{"formula": "single F-for-O substitution in an amorphous oxide with cation composition In:Ga:Zn = 10:1:1", "case": "at an O site originally bonded to In at 2.09 Å, In at 2.15 Å, In at 2.26 Å, In at 2.42 Å", "xc": "HISS", "remark": "a learned potential made the glass; not checked against measurements; one site in one model; one of its charges may have a lower form; the ion has left its site, so it's more like an interstitial near a neutral vacancy", "(+/-) CTL below the CBM [eV]": -0.69}
{"formula": "interstitial oxygen in amorphous indium gallium zinc oxide (In:Ga:Zn = 2:1:2)", "case": "at a site where it rests at charge 0 as a peroxide ion, with O bonded to Zn at 1.99 Å, Zn at 2.05 Å, and O bonded to Ga at 2.10 Å, In at 2.24 Å, Zn at 2.25 Å", "xc": "HISS", "remark": "a learned potential made the glass; not checked against measurements, and a related check on crystals missed; a single hole may be bound too weakly; one site in one model", "(-/2-) CTL below the CBM [eV]": 2.24, "(-/2-) CTL above the VBM [eV]": 0.90}
{"formula": "interstitial H in non-crystalline In-W oxide of metal ratio In:W = 14:1", "case": "156-atom sample no. 4", "xc": "HISS", "remark": "a learned potential made the glass; not checked against measurements; corrected for the glass's own relaxation", "(+1/-1) CTL below the CBM (minimum-energy site for each charge, hydridic H only at -1) [eV]": -0.76}
{"formula": "O_i in low-density a-InGaZnO4 (ρ = 5.53 g/cm³)", "case": "at a site where it rests at charge 0 as a peroxide ion, with O bonded to Ga at 1.94 Å, In at 2.19 Å, and O bonded to Ga at 2.02 Å, In at 2.14 Å", "xc": "r2SCAN", "remark": "a learned potential made the glass; not checked against measurements, and a related check on crystals missed; a single hole may be bound too weakly; one site in one model", "(0/-) CTL below the CBM [eV]": 0.80, "(-/2-) CTL below the CBM [eV]": 1.12, "(0/-) CTL above the VBM [eV]": 0.45, "(-/2-) CTL above the VBM [eV]": 0.13}
{"formula": "interstitial H in non-crystalline Sn-Zn oxide of metal ratio Sn:Zn = 1:1", "case": "mean over sites", "xc": "HSE06 (relaxed in HSE06)", "remark": "a learned potential made the glass; not checked against measurements; the RPA puts such levels lower in energy; some of its traps are shallow in r2SCAN, and may ionise in a larger cell", "(+/-) CTL below the CBM [eV]": -0.62, "E_c − E(+1/-1), both charge states taken after any downhill hop [eV]": -0.62}
{"formula": "Cd_BV_N centre in freestanding single-layer hexagonal BN", "xc": "dielectric-dependent range-separated hybrid r2SCAN", "remark": "the electrons may not be bound; the conduction band edge is a weakly bound state; such values missed their lab check", "(-/2-) CTL below the CBM [eV]": -0.21}
{"formula": "trigonal Te", "sg": "P3121", "case": "interstitial Si", "xc": "DD-RSH-CAM", "remark": "an unsure finite-size correction; a lower state may be missing; spin-orbit coupling matters here, and is left out; a charge may not be stable; this method missed its lab check", "(2+/0) CTL below the CBM [eV]": 0.28}
{"formula": "self-trapped holes (a peroxide at charge +2) in amorphous In-Ga-Zn oxide (In:Ga:Zn = 1:1:2)", "case": "on atoms within a few Å of an O site at the top of the valence band, originally bonded to Zn at 1.95 Å, Zn at 2.02 Å, In at 2.12 Å, In at 2.35 Å", "xc": "HSE06", "remark": "a learned potential made the glass; not checked against measurements, and a related check on crystals missed; one site in one model", "(2+/0) CTL below the CBM [eV]": 1.67, "(2+/0) CTL above the VBM [eV]": 0.93}
{"formula": "2H-molybdenum disulfide", "case": "Er incorporated on the Mo sublattice", "xc": "HSE06", "remark": "not checked against measurements; 4f levels left out", "(-/2-) CTL below the CBM [eV]": 0.49}
{"formula": "substitutional nitrogen impurity (N_O) in an amorphous oxide of Ga and Zn in the atomic ratio 1:1", "case": "at an O site originally bonded to Ga at 1.86 Å, Ga at 1.87 Å, Zn at 1.93 Å", "xc": "HSE06 (relaxed in HSE06)", "remark": "a learned potential made the glass; not checked against measurements, and a related check on crystals missed; one site in one model", "(+/0) CTL below the CBM [eV]": 2.09, "(0/-) CTL below the CBM [eV]": 1.31, "(+/-) CTL above the VBM [eV]": 1.47, "(+/0) CTL above the VBM [eV]": 1.09, "(0/-) CTL above the VBM [eV]": 1.86}
{"formula": "N on O's site in amorphous In-Ga oxide (In:Ga = 1:5)", "case": "at an O site originally bonded to Ga at 1.84 Å, Ga at 1.91 Å, Ga at 1.95 Å", "xc": "HSE06", "remark": "a learned potential made the glass; not checked against measurements, and a related check on crystals missed; the RPA puts such levels lower in energy; one site in one model", "(+/-) CTL below the CBM [eV]": 1.33}
{"formula": "(O2)_i in amorphous In–Ga–Zn–O (In:Ga:Zn = 1:4:1)", "case": "mean over sites beside voids", "xc": "HSE06 (relaxed in HSE06)", "remark": "a learned potential made the glass; not checked against measurements, and a related check on crystals missed", "(0/2-) CTL below the CBM [eV]": 0.80, "(0/-) CTL below the CBM [eV]": 0.86, "(-/2-) CTL below the CBM [eV]": 0.74}
{"formula": "interstitial hydrogen in amorphous indium silicon zinc oxide (In:Si:Zn = 3:1:2)", "case": "mean over sites", "xc": "HSE06 (relaxed in HSE06)", "remark": "a learned potential made the glass; not checked against measurements; the RPA puts such levels lower in energy; some of its traps are shallow in r2SCAN, and may ionise in a larger cell", "(+/-) CTL below the CBM [eV]": -0.51, "E_c − E(+1/-1), both charge states taken after any downhill hop [eV]": -0.51}
{"formula": "O-vacancy defect in a-In-Ga-Zn-O of metal composition In:Ga:Zn = 1:1:4 (atomic)", "case": "mean over 4 sites with 1 In + 1 Ga + 1 Zn around the O site", "xc": "HSE06", "remark": "a learned potential made the glass; not checked against measurements; the RPA puts such levels lower in energy; some of its traps are shallow in r2SCAN, and may ionise in a larger cell", "E_c − E(+2/0), both charge states taken after any downhill hop [eV]": -0.12}
{"formula": "Cl on O's site in amorphous Ga2O3", "case": "at an O site originally bonded to Ga at 1.79 Å, Ga at 1.86 Å, Ga at 1.98 Å", "xc": "HSE06", "remark": "a learned potential made the glass; not checked against measurements; one site in one model; one of its charges may have a lower form; the ion has left its site, so it's more like an interstitial near a neutral vacancy; includes a lasting rearrangement of the glass", "(+/-) CTL below the CBM [eV]": 0.30}
{"formula": "alpha-tin monoxide", "case": "N interstitial defect", "xc": "DD-RSH-CAM + a hydrogenic model with r2SCAN's band mass", "remark": "an unsure finite-size correction; a lower state may be missing; the host's gap may be too wide; this method missed its lab check", "(0/-) CTL below the CBM [eV]": 0.45}
{"formula": "oxygen vacancy in amorphous mixed Ga–Zn oxide, metal ratio Ga:Zn = 1:5", "case": "150-atom sample no. 6", "xc": "HSE06 (relaxed in HSE06)", "remark": "a learned potential made the glass; not checked against measurements; the RPA puts such levels lower in energy", "energy of the conduction band minimum relative to the (+2/0) transition level, between each charge state's most favourable site [eV]": -0.22}
{"formula": "interstitial hydrogen in amorphous indium gallium magnesium oxide (In:Ga:Mg = 1:1:1)", "case": "mean over sites", "xc": "HSE06", "remark": "a learned potential made the glass; not checked against measurements; the RPA puts such levels lower in energy", "E_c − E(+1/-1) (q = -1: hydride only) [eV]": -0.54}
{"formula": "interstitial H in non-crystalline In-Si oxide of metal ratio In:Si = 14:1", "case": "mean over samples", "xc": "HISS", "remark": "a learned potential made the glass; not checked against measurements; some of its traps are shallow in r2SCAN, and may ionise in a larger cell", "energy of the conduction band minimum relative to the (+1/-1) transition level, between each charge state's most favourable site [eV]": -0.72}
{"formula": "interstitial H in amorphous In-Sn oxide (In:Sn = 5:1)", "case": "155-atom sample no. 3", "xc": "HSE06 (relaxed in HSE06)", "remark": "a learned potential made the glass; not checked against measurements; the RPA puts such levels lower in energy", "(+1/-1) CTL below the CBM (minimum-energy site for each charge, hydridic H only at -1) [eV]": -1.34, "energy of the conduction band minimum relative to the (+1/-1) transition level, between each charge state's most favourable site [eV]": -0.81}
{"formula": "N on O's site in amorphous In-Ga-Zn oxide (In:Ga:Zn = 5:1:3)", "case": "at an O site originally bonded to Zn at 1.91 Å, Zn at 1.99 Å, In at 2.25 Å", "xc": "HISS", "remark": "a learned potential made the glass; not checked against measurements, and a related check on crystals missed; one site in one model", "(+/-) CTL below the CBM [eV]": 0.53}
{"formula": "interstitial H in non-crystalline In-Sc oxide of metal ratio In:Sc = 5:1", "case": "mean over sites", "xc": "HSE06 (relaxed in HSE06)", "remark": "a learned potential made the glass; not checked against measurements; the RPA puts such levels lower in energy; some of its traps are shallow in r2SCAN, and may ionise in a larger cell", "(+/-) CTL below the CBM [eV]": -0.74, "E_c − E(+1/-1), both charge states taken after any downhill hop [eV]": -0.76}
{"formula": "interstitial O in non-crystalline In-Ga oxide of metal ratio In:Ga = 2:1", "case": "at a site where it rests at charge 0 as a peroxide ion, with O bonded to Ga at 2.14 Å, In at 2.24 Å, In at 2.44 Å, and O bonded to Ga at 2.05 Å, In at 2.23 Å, In at 2.40 Å, In at 2.63 Å", "xc": "HSE06", "remark": "a learned potential made the glass; not checked against measurements, and a related check on crystals missed; a single hole may be bound too weakly; one site in one model; a lower form of another sort isn't counted", "(0/-) CTL below the CBM [eV]": 1.09, "(0/-) CTL above the VBM [eV]": 1.42}
{"formula": "1T-hafnium disulfide", "sg": "No. 164", "case": "Mo interstitial defect", "xc": "HSE06", "remark": "a lower state may be missing; a less sure level; may be too deep; less sure for a partly filled d or f shell; this method missed its lab check", "(2+/+) CTL below the CBM [eV]": 0.18}
{"formula": "sinoite (disilicon dinitride oxide)", "case": "Fe incorporated on the Si sublattice", "xc": "DD-RSH-CAM", "remark": "less sure for a partly filled d or f shell; a charge may not be stable; the carriers may be the host's own; the host's gap may be too wide; this method missed its lab check", "(2-/4-) CTL below the CBM [eV]": 0.10}
{"formula": "O-vacancy-bound H (one per vacancy) in a-In2O3 with 150 atoms per cell", "case": "mean over sites", "xc": "DD-PBE0", "remark": "a learned potential made the glass; not checked against measurements; leaves out sites that trap nothing, so probably too deep for the whole film; some of its traps are shallow in r2SCAN, and may ionise in a larger cell", "(+/-) CTL below the CBM [eV]": -1.10, "E_c − E(+1/-1), both charge states taken after any downhill hop [eV]": -1.24}
{"formula": "HfZrO4", "sg": "Cmmm", "case": "Si on Hf's site", "xc": "HSE06", "remark": "the carriers may be the host's own; a charge may not be stable; the host's gap may be too narrow", "(0/2-) CTL below the CBM [eV]": 0.38}
{"formula": "oxygen vacancy in amorphous mixed Ga–Zn oxide, metal ratio Ga:Zn = 5:1", "case": "174-atom sample no. 4", "xc": "HISS", "remark": "a learned potential made the glass; not checked against measurements", "energy of the conduction band minimum relative to the (+2/0) transition level, between each charge state's most favourable site [eV]": 0.84}
{"formula": "F on O's site in amorphous In-Ga-Zn oxide (In:Ga:Zn = 5:1:6)", "case": "at an O site originally bonded to Ga at 1.84 Å, In at 2.06 Å, In at 2.16 Å", "xc": "DD-PBE0", "remark": "a learned potential made the glass; not checked against measurements; one site in one model; one of its charges may have a lower form; includes a lasting rearrangement of the glass", "(+/-) CTL below the CBM [eV]": -0.62}
{"formula": "substitutional fluorine impurity (F_O) in an amorphous oxide of Ga and Zn in the atomic ratio 1:2", "case": "at an O site originally bonded to Ga at 1.77 Å, Zn at 1.90 Å, Zn at 1.96 Å", "xc": "HSE06", "remark": "a learned potential made the glass; not checked against measurements; one site in one model; the ion has left its site, so it's more like an interstitial near a neutral vacancy", "(+/-) CTL below the CBM [eV]": -0.42}
{"formula": "interstitial O in non-crystalline Ga-Zn oxide of metal ratio Ga:Zn = 2:1", "case": "at a site where it rests at charge 0 as a peroxide ion, with O bonded to Ga at 1.89 Å, Ga at 2.00 Å, Zn at 2.45 Å, and O bonded to Zn at 1.97 Å, Ga at 2.07 Å", "xc": "DD-PBE0", "remark": "a learned potential made the glass; not checked against measurements, and a related check on crystals missed; a single hole may be bound too weakly; one site in one model", "(0/-) CTL below the CBM [eV]": 1.59}